Computed values

crystal; symmetry; case; functional; defect emission linewidth (FWHM) at T = 300 K [eV]; Huang–Rhys parameter S of the defect center
rhombohedral Li4 Nb3 O12 Ta1; R3; Sn substituting for Ta (Sn_Ta); the study of a defect (r²SCAN, along one configuration coordinate); 0.71; 23.8